At the r2SCAN+SOC level, MnAl₂ [Pnma, orthorhombic] shows a MCA energy of 0.025 meV per magnetic atom.
According to r2SCAN+SOC, NbFeIrAl [F-43m, cubic] has a MCA energy of -1.0 meV per magnetic atom.
At the r2SCAN+SOC level, LaCo₂SiP [I4mm, tetragonal] shows a MCA energy of -0.29 meV per magnetic atom.
At the r2SCAN+SOC level, HfZrMnRu [P4mm, tetragonal] shows a MCA energy of -0.060 meV per magnetic atom.
According to r2SCAN+SOC, CrNi₁₄Si [P4/mmm, tetragonal] has a MCA energy of 0.0058 meV per magnetic atom.
According to r2SCAN+SOC, V₃Fe₂Pt₃ [Immm, orthorhombic] has a MCA energy of 0.49 meV per magnetic atom.
At the r2SCAN+SOC level, Fe₂NiAl₄ [I4/mmm, tetragonal] shows a MCA energy of -0.027 meV per magnetic atom.
At the r2SCAN+SOC level, V2RhGe [P21/m] shows a MCA energy of 0.036 meV per magnetic atom.
At the r2SCAN+SOC level, CrPS₄ [C2/m, monoclinic] shows a MCA energy of 0.017 meV per magnetic atom.
At the r2SCAN+SOC level, HfNb₂Co₉ [R-3m, rhombohedral] shows a MCA energy of 0.28 meV per magnetic atom.
At the r2SCAN+SOC level, Y₂FeAl₄Ge₂ [I4/mmm, tetragonal] shows a MCA energy of 0.028 meV per magnetic atom.
According to r2SCAN+SOC, FeCuZn4 [Cmmm] has a MCA energy of 0.20 meV per magnetic atom and a μ₀H_K of 2.9 T.